When a (110)-oriented slab of InAs (about 13 Å thick) is calculated with DFT-r2SCAN, the electron affinity is 4.18 eV.